Simulation summary

PBE run on tetragonal Ba₂TiSnO₆ (space group P4/mmm), biaxially strained by -2% in the (001) plane finished: calculated lowest direct bandgap = 2.853 eV
PBEsol run on monoclinic Cs₆ZnSnTe₆ (space group Cm) finished: E_f = -0.85 eV atom⁻¹
PBE run on NaLaTi2O6 (space group P4/mmm) finished: volume = 12.0 A^3/atom
PET-OMat-S (machine-learned potential) run on PrNi2Sb2 (space group I4/mmm) (remark: not the ground state; without LO-TO splitting) finished: maximum zone-center phonon frequency (no LO-TO splitting) = 221 cm^-1
PBE run on ZnIn2S4 (space group I-4), on the lattice of ZnGa2S4 finished: calculated band gap = 1.72 eV; vs lab value: unstrained ZnIn2S4 (phase not stated): band gap = 2.59 eV
r²SCAN run on orthorhombic ZrTi₃Si₈ (space group Amm2), uniaxially strained by +1.6% along [010] finished: distance from Ti to its farthest first-shell neighbor = 2.975 Å, average transverse strain = -0.409 %
PBE+D3(BJ) run on monoclinic BiSbS₃ (space group C2/m) finished: volume = 24.6 A^3/atom
PBEsol run on rhombohedral barium hexafluorostannate (space group R-3) finished: calculated band gap = 5.61 eV
SCAN run on tetragonal PbSn₄Se₅ (space group I4/mmm) finished: volume = 27.5 A^3/atom
PBE run on SrLaFe2O6 (space group R32) finished: net spin moment = 0.66 Bohr magnetons per atom
PBE run on Hf3ZrN2 (space group Amm2), -1% biaxial strain in the (001) plane finished: distance from Hf to its farthest first-shell neighbor = 2.249 Å, εzz (z normal to the (001) plane) = 0.619 %
PBEsol run on cubic potassium trifluorostannate(II) (space group Pm-3m) (remark: doubtful) finished: lowest zone-centre optic mode frequency (negative when imaginary) = -191.9 cm^-1, mean high-frequency relative permittivity = 3.963, orientationally averaged refractive index in the long-wavelength limit = 1.991
PBEsol run on B2 WMo (space group Pm-3m), -4.5% uniaxial strain along [111] finished: lowest zone-centre optic mode frequency (negative when imaginary) = 180.0 cm^-1
TPSS run on rhombohedral CdZnS₂ (space group R3m), uniaxially strained by -2.4% along [0001] finished: calculated band gap = 1.60 eV
PBE run on orthorhombic CoWP (space group Pnma), biaxially strained by -1.5% in the (001) plane finished: volume = 12.0 A^3/atom
PBE run on Fe2RhNi (space group P4/mmm), +0.75% uniaxial strain along [001] finished: density of states N(E) averaged over approximately EF ± 0.2 eV = 1.058 states/eV per atom, electron spin polarization in an energy window around EF = -74.53 %, maximum spin magnetic moment on a single atom = 3.170 μ_B, elastic strain energy = 0.420 meV atom⁻¹, stress along the uniaxial loading direction (positive for tension) = 1.301 GPa
PET-OMAD-S (machine-learned potential) run on rock-salt TiN (space group Fm-3m), +2% biaxial strain in the (001) plane, other dimensions held finished: elastic strain energy = 15.67 meV atom⁻¹, mean in-plane normal stress in the tension-positive convention = 12.62 GPa
MACE-MPA-0 (machine-learned potential) run on tetragonal NdGdV₂O₆ (space group P4/mmm) finished: lowest zone-centre optic mode frequency (negative when imaginary) = -141.7 cm^-1
PBEsol run on rhombohedral Cd₂SSe (space group R-3m) (remark: doubtful) finished: density of states N(E) averaged over approximately EF ± 0.2 eV = 0.133 states/eV per atom
PBE run on tetragonal rutile tin(IV) oxide, biaxially strained by +1% in the (001) plane finished: me* = 0.16 mₑ; vs lab value: unstrained SnO2 (P42/mnm): electron mass = 0.3 m_e (density-of-states)
PBE run on Ba2ZrPbO6 (space group P4/mmm) finished: calculated density = 7.091 g cm⁻³, average distance from each atom to its closest neighbor = 2.296 Å, a = 4.285 Å, lattice parameter c = 8.532 Å, average of the 6 shortest interatomic distances from the Zr site = 2.121 Å
PW91 run on Ru5Cu2Al3 (space group P2/m) finished: E_f = -0.20 eV atom⁻¹
PBE run on triclinic GeSiO₄ (space group P1), C2 ordering, 25% unlike pairs finished: calculated density = 2.800 g cm⁻³
PBE run on TiTaRuCo (space group P4mm), +3% biaxial strain in the (110) plane finished: volume = 15.1 A^3/atom